Computed values

Within DD-PBE0 on HSE06 geometries, Ag on Si's site in 3C-SiC (F-43m) (3C polytype, charge -1, spin 1, about C3v symmetry, nucleus: C with 4 Si at 1.87 to 1.89 Å, 2.91 Å from the atom with the most spin, mean of 3 alike) is found to have an isotropic ¹³C hyperfine coupling constant of 3.38 MHz, a dipolar ¹³C hyperfine coupling constant T (A∥ = a$_{iso}$ + 2T) of 1.28 MHz and a net spin within the atom's Voronoi cell of 0.021 electrons. Within PBEsol on HSE06 geometries, a Sn–Mg defect pair (Sn$_{C}$–Mg$_{C}$) in cubic C (carbon) (No. 227) (charge -1, spin 1/2, about C1 symmetry, nucleus: C with 4 C at 1.47 to 1.57 Å, 2.38 Å from the atom with the most spin) is found to have an isotropic ¹³C hyperfine coupling constant of 16.2 MHz, a dipolar ¹³C hyperfine coupling constant T (A∥ = a$_{iso}$ + 2T) of 1.13 MHz and a net spin within the atom's Voronoi cell of 0.014 electrons.